Calculated properties

compound & symmetry & case & functional & remark & result \\
\hline
BaCaOTe & P63mc, hexagonal & - & DFT-r2SCAN & - & volumetric mass density 4.293 g/cm³; nearest-neighbor distance averaged over all atoms 2.497 Å; lattice parameter a 4.542 Å; c lattice constant 13.90 Å; avg. NN distance at the Te site (3 neighbors) 3.006 Å \\
In2GaAsBi2 & I-4m2 & on the lattice of In2GaAsSb2 & DFT (LDA) & without LO-TO splitting & maximum zone-center phonon frequency (no LO-TO splitting) 221 1/cm \\